DFT results

| formula | symmetry | case | method | remark | result | lab value |
|---|---|---|---|---|---|---|
| FrGeCl3 | Pm-3m | - | r2SCAN+rVV10 | - | density ρ 4.58 g/cm3; energy relative to competing phases 27 meV per atom | - |
| AgRhTe4 | P2/m | no spin | r2SCAN+D4 | - | mean atomic volume 26.4 A^3/atom | - |
| KAlSb4 | Pnma | (103) surface | DFT-r2SCAN | perhaps lowered by a distortion | surface energy 0.45 J m-2 | - |
| NaMg16Zn15HTe31 | Cm | - | HSEsol | - | magnetization M 0.00 μB per atom | - |
| ScNi3 | R-3m | - | DFT-r2SCAN | - | density ρ 7.12 g/cm3; energy relative to competing phases -9 meV per atom; atomization energy per atom 4.90 eV atom⁻¹; density of states at the Fermi energy 0.81 per eV per atom | - |
| Ba4O(O2)3 | P4mm | (110) surface | DFT-r2SCAN | - | surface energy 0.72 J m-2 | - |
| Ta2Pd | P4/nmm | - | DFT-r2SCAN | - | magnetization M 0.00 μB per atom | - |
| Pd2AuAs6 | Pca2_1 | (010) surface | DFT-r2SCAN | on (010), S next to Au, H to As | ΔE‡_diss from H2S(g) (r²SCAN) 0.33 eV; activation barrier E_a for H2S(ads) dissociation calculated with the r2SCAN functional 0.47 eV; DFT-r2SCAN transition-state energy for bond cleavage in H2S 0.33 eV; r2SCAN energy of H2S fragments coadsorbed on neighboring sites 0.18 eV | - |
| Cu5Ga2Al3O10 | C2/m | - | DFT-r2SCAN | - | density ρ 5.63 g/cm3; energy relative to competing phases 7 meV per atom; atomization energy per atom 5.17 eV atom⁻¹ | - |
| BeGa2O4 | Pnma | (121) surface | r2SCAN+rVV10 | - | surface energy 1.78 J m-2 | - |
| Nb4MoS4 | I4/m | (110) surface | DFT-r2SCAN | - | surface energy 0.81 J m-2 | - |
| germanium disulfide-II | - | - | the study of doping limits (r2SCAN+rVV10, against HSE06's band edges) | - | p-type pinning level E_pin − E_VBM 0.08 eV | - |
| Rb2Sr2GeNb2O10 | I4/mmm | - | DFT-r2SCAN | - | bulk modulus B_0 102 GPa | - |
| ordered CuGa0.75Al0.25Te2 | P-4 | hydrogen at an interstitial site | the study of a defect (r2SCAN+rVV10, against HSE06's band edges) | - | ΔE_f of the defect at midgap under optimal growth conditions for its formation 1.83 eV | - |
| Ni2GaO4 | Fd-3m | - | DFT-r2SCAN | - | bulk modulus B_0 215 GPa | - |
| AgMn2InTe4 | I-42m | - | r2SCAN+rVV10 | - | bulk modulus B_0 43 GPa | - |
| molybdenum disilicide | Pnma | (103) surface | DFT-r2SCAN | - | surface energy 2.42 J m-2 | - |
| Ti16Ge8O47Te | P1 | - | DFT-HSE06 | - | enthalpy of formation -2.60 eV atom⁻¹ | - |
| ordered Ba0.875Ca0.125O2 | I-42m | - | DFT-HSE06 | - | bandgap calculated with spin–orbit coupling (SOC) 4.12 eV | - |
| Be2OS | I-42d | (103) surface | DFT-r2SCAN | - | surface energy 0.74 J m-2 | - |
| Ta5CN4 | P-6m2 | dilute Cu impurity | DFT-r2SCAN | - | solution energy of Cu 1.79 eV; copper solution energy E_sol at saturation 1.79 eV; misfit volume of Cu -1.5 Å³; enthalpy of solution at saturation relative to that from the pure element 0.00 eV | - |
| ordered Ga0.2Al0.8N | Cmc2_1 | - | DFT-HSE06 | - | theoretical minimum vertical gap between the valence and conduction bands 5.07 eV; bandgap calculated with spin–orbit coupling (SOC) 5.07 eV | - |
| Zr2Pb2C | P-3m1 | - | DFT-r2SCAN | the magnetic order is undecided | magnetization M 0.06 μB per atom | - |
| MgUHf22O24N16 | Pm | (001) surface | DFT-r2SCAN | - | surface energy 1.31 J m-2 | - |
| ScS | R3m | - | DFT-r2SCAN | - | magnetization M 0.00 μB per atom | - |
| BaThSc2IrGeN | P4/nmm | - | DFT-r2SCAN | - | shear modulus 36 GPa; elastic modulus (E) 89 GPa | - |
| BiTcO5 | P-1 | - | r2SCAN+rVV10 | - | ε_s 12.6 | - |
| KCuZrSe3 | Cmcm | - | DFT-PBEsol | - | enthalpy of formation -1.14 eV atom⁻¹ | - |
| CrTa12O33 | C2 | - | DFT-r2SCAN | - | mean atomic volume 13.7 A^3/atom | - |
| Y2RhPt5 | P-3m1 | - | DFT-r2SCAN | - | enthalpy of formation -0.96 eV atom⁻¹ | - |
| Be2BPN4 | C222_1 | - | DFT-r2SCAN | - | magnetization M 0.00 μB per atom | - |
| silicon carbide | P-3m1 | - | DFT-r2SCAN | - | enthalpy of formation -0.17 eV atom⁻¹ | SiC (phase not stated): formation enthalpy = -65.3 kJ/mol (298 K, marked uncertain) |